Crystal  Theory  Remark  Schottky barrier to the conduction band [eV]  Schottky barrier to the valence band [eV]
I4/mmm NbGa3 (101) on top of R3m Sb2TeSe2 (0001)  r2SCAN+rVV10 with HSE06 band edges  this method failed a lab check: a barrier's change between two metals on one substrate  -0.06  0.39